We ran optB88-vdW on Ru_Si in α-FeSi₂ (1 out of 16) and found that its substitutional energy is 0.68 eV.

We ran SevenNet-l3i5 (machine-learned potential) on Li substituting for Cd (next to 4 Se) in MgCd4S3Se2 in Cm (1 in 12) and found that its substitutional energy is -0.40 eV.

We ran r2SCAN+D3(BJ) on Cs_Rb in vacancy-ordered double perovskite Rb₂PtCl₆ (1 out of 8) (remark: doubtful: it includes the strain energy of another functional's geometry) and found that its substitutional energy is -0.10 eV.

When Co_Al in B20 PtAl (1 out of 16) is calculated with DFT-HSE06, the substitutional energy is 1.87 eV.

We ran DFT-PBEsol on Bi_Sn (site 2 of 3) in MgSn₅Te₆ in C2/m, No. 12 (1 out of 15) (remark: doubtful) and found that its substitutional energy is 0.65 eV.

When F_S in K₂MoO₃S in P1̄, No. 2 (1 out of 4) is calculated with DFT-HSE06, the substitutional energy is -1.57 eV.

When Sb_Zn in Sr₂ZnTeO₆ in C2/m, No. 12 (1 out of 4) is calculated with AM05 (remark: doubtful: it includes the strain energy of another functional's geometry), the substitutional energy is 1.97 eV.

We ran DFT-HSE06 on Cd_In in BaCu₂In in R3̄m, No. 166 (1 out of 8) and found that its substitutional energy is 0.45 eV.